Simulation summary

We ran PBEsol on HSE06 geometries on the Hᵢ–F_O complex in ordered Hf₀.₅Zr₀.₅O₂ (space group Pc) (polar orthorhombic phase, Hf and Zr in alternate (001) planes, charge -1, spin 1/2, on the O site with 1 Hf and 2 Zr at a mean 2.11 Å, about C1 symmetry, nucleus: Hf with 7 O at 2.04 to 2.25 Å, 3.45 Å from the atom with the most spin) (remark: hardly checked against measurements for such a metal; this charge is never the stable one; the isotropic part lacks core polarization) and found that its isotropic hyperfine coupling constant of ¹⁷⁷Hf is 18.8 MHz and its axial hyperfine constant b of hafnium-177 with A∥ = a + 2b is -0.28 MHz. When the Taᵢ defect in baddeleyite-type hafnia (charge +2, spin 1/2, about C1 symmetry, nucleus: Hf with 7 O at 2.05 to 2.25 Å, 3.83 Å from the atom with the most spin) is calculated with HSE06 (remark: hardly checked against measurements for such a metal; the isotropic part lacks core polarization), the isotropic hyperfine coupling constant of ¹⁷⁷Hf is 7.39 MHz and the axial hyperfine constant b of hafnium-177 with A∥ = a + 2b is 0.41 MHz. When the Vac_Si–Vac_O complex in zircon-type hafnium orthosilicate (charge -1, spin 1/2, about C1 symmetry, nucleus: Hf with 8 O at 1.99 to 2.41 Å, 2.13 Å from the atom with the most spin) is calculated with PBEsol on HSE06 geometries (remark: this charge is never the stable one; the isotropic part lacks core polarization), the isotropic hyperfine coupling constant of ¹⁷⁷Hf is -2.20 MHz and the axial hyperfine constant b of hafnium-177 with A∥ = a + 2b is 1.50 MHz.